[r2SCAN+U] K2Mo2O7 (P-1): net magnetic moment = 0.00 μB per atom
[DFT-r2SCAN] SnTh (Fm-3m): net magnetic moment = 0.00 μB per atom